{"compound": "Ba2InSbSe5(100)", "space_group": "Cmc21, orthorhombic", "system": "Ba2InSbSe5 termination above Ba2InSbSe5", "method": "r2SCAN+rVV10", "surface energy [J/m²]": 0.7}
{"compound": "Ba3Sc2O5S(001)", "space_group": "P4/mmm, tetragonal", "system": "a half layer of S termination above Ba", "method": "r2SCAN", "surface energy [J/m²]": 0.6}
{"compound": "Ta2NbC3", "space_group": "Immm", "system": "(101) surface, ending in TaC over NbC", "method": "r2SCAN", "surface energy [J/m²]": 2.5}
{"compound": "YPtIn(10-10)", "space_group": "P-62m, hexagonal", "system": "Y termination above Pt", "method": "r2SCAN", "surface energy [J/m²]": 1.4}
{"compound": "Mg3Pd4Ga(114)", "space_group": "I4/mmm, tetragonal", "system": "Mg3Pd4Ga termination above Mg3Pd4Ga", "method": "r2SCAN", "surface energy [J/m²]": 1.1}
{"compound": "Y3HfN4(201)", "space_group": "Cmmm, orthorhombic", "system": "N termination above Y3HfN2", "method": "r2SCAN", "surface energy [J/m²]": 1.2}
{"compound": "PtSnTe", "space_group": "P213", "system": "(210) surface, ending in Te over Pt", "method": "r2SCAN", "surface energy [J/m²]": 1.0}
{"compound": "Cr2IrB2", "space_group": "Pnnm", "system": "(100) surface, ending in Cr over IrB2", "method": "r2SCAN", "surface energy [J/m²]": 2.8}
{"compound": "TbAuGe(10-10)", "space_group": "P63mc, hexagonal", "system": "a half layer of Tb termination above AuGe", "method": "r2SCAN", "surface energy [J/m²]": 1.5}
{"compound": "Hg4TeSe2S(110)", "space_group": "I-42m, tetragonal", "system": "a half layer of Se termination above Hg", "method": "r2SCAN+rVV10", "surface energy [J/m²]": 0.4}
{"compound": "Sc(NH3)Br3(010)", "space_group": "P-1, triclinic", "system": "Br termination above Br", "method": "r2SCAN+rVV10", "surface energy [J/m²]": 0.3}
{"compound": "Zr2TiTe6(40-1)", "space_group": "C2/m, monoclinic", "system": "Te termination above Te, Zr, Te and Ti", "method": "r2SCAN+rVV10", "surface energy [J/m²]": 0.4}
{"compound": "EuAuIn2(001)", "space_group": "Cmcm, orthorhombic", "system": "In termination above EuAu", "method": "r2SCAN", "surface energy [J/m²]": 0.9}
{"compound": "orthorhombic GeS", "space_group": "Pnma", "system": "(100) surface, ending in Ge over S", "method": "r2SCAN+rVV10", "surface energy [J/m²]": 0.2}
{"compound": "β-silicon triboride(110)", "system": "a half layer of B termination above Si and 2 B", "method": "r2SCAN", "surface energy [J/m²]": 2.0}
{"compound": "Ti3B4(011)", "space_group": "Immm, orthorhombic", "system": "a half layer of Ti termination above Ti and B", "method": "r2SCAN", "surface energy [J/m²]": 3.8}